DFT results

Task: estimate the PBEsol result for orthorhombic VOTe [#31] (same cell size and shape as VOSe).
Answer: density of states within about 0.2 eV of the Fermi level 0.574 states/eV per atom, spin polarisation near the Fermi level 38.63 % and largest spin moment on one atom 1.569 μB

Task: estimate the r2SCAN result for tetragonal NiMgPCl [#119].
Answer: density of states within about 0.2 eV of the Fermi level 0.779 states/eV per atom

Q: What does PBE give for C40 TaSi2 [P6422]?
A: The density of states within about 0.2 eV of the Fermi level is 0.364 states/eV per atom.

Q: What does GFN1-xTB (tight binding) give for a sheet of MoNbS3Se?
A: The density of states within about 0.2 eV of the Fermi level is 0.791 states/eV per atom.

Q: What does PBE give for orthorhombic MoWTaTi [#35] (-0.8% (010) biaxial strain)?
A: The density of states within about 0.2 eV of the Fermi level is 1.099 states/eV per atom, the energy relative to the unstrained cell is 1.551 meV/atom and the mean in-plane stress, positive in tension is -2.039 GPa.

Q: What does PBEsol give for rhombohedral InAgSe2 [#160]?
A: The density of states within about 0.2 eV of the Fermi level is 0.177 states/eV per atom, the mean Fermi velocity is 2.932 10⁵ m/s and the energy relative to the I-42d structure is 65.16 meV/atom.

Task: estimate the PBEsol result for Nb5Te4 [I4/m].
Answer: density of states within about 0.2 eV of the Fermi level 0.599 states/eV per atom

Q: What does PBE give for Si3GeSn2 [Imm2] (+3% uniaxial strain along [010], other dimensions held)?
A: The density of states within about 0.2 eV of the Fermi level is 0.128 states/eV per atom, the energy relative to the unstrained cell is 7.286 meV/atom and the uniaxial stress, positive in tension is 2.891 GPa.

Task: estimate the PBE result for CaRuO2S [P4/mmm].
Answer: density of states within about 0.2 eV of the Fermi level 0.558 states/eV per atom

Q: What does PW91 give for cubic NbSr2NaS6 [#225]?
A: The density of states within about 0.2 eV of the Fermi level is 0.783 states/eV per atom.

Q: What does PBEsol give for MoNiCu [P3m1]?
A: The density of states within about 0.2 eV of the Fermi level is 1.135 states/eV per atom and the mean Fermi velocity is 3.700 10⁵ m/s.

Q: What does r2SCAN give for GeTaCSn [Pmm2]?
A: The density of states within about 0.2 eV of the Fermi level is 0.453 states/eV per atom and the mean Fermi velocity is 5.226 10⁵ m/s.

Q: What does r2SCAN give for tetragonal AlGa2NSb2 [#119]?
A: The density of states within about 0.2 eV of the Fermi level is 0.284 states/eV per atom.

Q: What does WC give for TaWC2 [C2/m] (-2.25% biaxial strain in the (001) plane)?
A: The density of states within about 0.2 eV of the Fermi level is 0.357 states/eV per atom.

Task: estimate the PBE result for simple cubic Sn.
Answer: density of states within about 0.2 eV of the Fermi level 0.598 states/eV per atom, mean Fermi velocity 13.26 10⁵ m/s, shear modulus (Hill average) 12.67 GPa, Young's modulus (Hill average) 34.85 GPa, elastic constant C11 104.8 GPa and elastic constant C12 17.11 GPa
As measured, Sn (body-centred tetragonal, I41/amd) has a shear modulus of 19 GPa. As measured, Sn (β (tetragonal), I41/amd) has a Young's modulus of 44 GPa.

Task: estimate the LDA result for rhombohedral MoZrN2 [#166] ([1-100] axis strained uniaxially by +4.5%).
Answer: density of states within about 0.2 eV of the Fermi level 0.627 states/eV per atom and mean Fermi velocity 3.724 10⁵ m/s